Calculated properties

When the (001) surface of VAlF5 (Immm) (7.6 Å film) is calculated with PBEsol, the surface energy is 0.96 J/m². We ran MACE-MPA-0 (machine-learned potential) on the (100) face of SrVCoP₂ (I-4m2) (7.6 Å thick) and found that its surface energy is 1.31 J/m². We ran r2SCAN+rVV10 on the (100) face of SrCrMn₂F₈ (Cmmm) (7.0 Å thick) (remark: not the ground state) and found that its surface energy is 0.50 J/m². When the (100) face of NpIr₂Si₂ (P4/nmm) (4.1 Å thick) is calculated with PET-OMat-S (machine-learned potential) (remark: not the ground state), the surface energy is 1.59 J/m². We ran vdW-DF-C09 on the (100) face of ZrIr₂In (I4/mmm) (4.3 Å thick) (remark: doubtful: it includes the strain energy of another functional's geometry) and found that its surface energy is 2.36 J/m². When the (100) surface of SrGaN (P4/nmm) (5.7 Å film) is calculated with mBEEF (remark: doubtful: it includes the strain energy of another functional's geometry), the surface energy is 0.98 J/m². When the (001) face of TiNi₄P₂ (P4₂/mnm) (7.0 Å thick) is calculated with r²SCAN, the surface energy is 2.09 J/m². We ran LDA on the (0001) face of Ni₃Ge₂ (R-3m) (12.2 Å thick) (remark: doubtful: it includes the strain energy of another functional's geometry) and found that its surface energy is 1.88 J/m². We ran HSE06 on the (10-11) face of AgCu₈ (R-3) (3.8 Å thick) (remark: doubtful: it includes the strain energy of another functional's geometry) and found that its surface energy is 1.50 J/m². We ran HISS on the (110) surface of Ga2PSb (I-42d) (12.3 Å film) (remark: doubtful: it includes the strain energy of another functional's geometry) and found that its surface energy is 0.73 J/m². When the (100) face of HfAu₅ (C2/m) (4.4 Å thick) is calculated with BEEF-vdW (remark: doubtful: it includes the strain energy of another functional's geometry), the surface energy is 0.83 J/m². We ran SG4 on the (100) face of NaPSe₃ (P-1) (17.6 Å thick) (remark: doubtful: it includes the strain energy of another functional's geometry) and found that its surface energy is 0.09 J/m². We ran PBEsol on the (100) surface of Sc2Cu2Zn3 (C2/m) (12.5 Å film) and found that its surface energy is 1.52 J/m². We ran HSE06 on the (100) face of LaRhSn₂ (Cmcm) (9.0 Å thick) (remark: doubtful: it includes the strain energy of another functional's geometry) and found that its surface energy is 1.14 J/m². We ran r2SCAN+SOC on the (110) surface of RuIr3 (P4/mmm) (7.6 Å film) and found that its surface energy is 3.21 J/m². We ran MACE-MPA-0 (machine-learned potential) on the (110) face of La₄Sc (I4/mmm) (10.2 Å thick) and found that its surface energy is 0.71 J/m².